{"compound": "tetragonal CaCu₂O₄ (calcium copper oxide)", "space_group": "I4₁/a", "method": "DFT-r2SCAN", "volume per atom [Å³ per atom]": 10.9}
{"compound": "monoclinic NaAcSiSe₄", "space_group": "P2₁", "method": "r2SCAN+rVV10", "volume per atom [Å³ per atom]": 27.8}
{"compound": "rhombohedral Rh₂Ge₃Te₃", "space_group": "R-3", "method": "DFT-r2SCAN", "volume per atom [Å³ per atom]": 22.7}
{"compound": "tetragonal RbNa₂BN₂", "space_group": "I4/mmm", "method": "DFT-r2SCAN", "volume per atom [Å³ per atom]": 15.7}
{"compound": "CrBS3", "space_group": "R-3", "method": "DFT-PBE", "volume per atom [Å³ per atom]": 19.8}
{"compound": "LiMn3AsTe2", "space_group": "P21/m", "method": "DFT-r2SCAN", "volume per atom [Å³ per atom]": 25.5}
{"compound": "rhombohedral TlAsF₆", "space_group": "R-3m", "method": "DFT-r2SCAN", "volume per atom [Å³ per atom]": 15.6}
{"compound": "CuMnO3", "space_group": "P-1", "method": "DFT-HSE06", "volume per atom [Å³ per atom]": 9.7}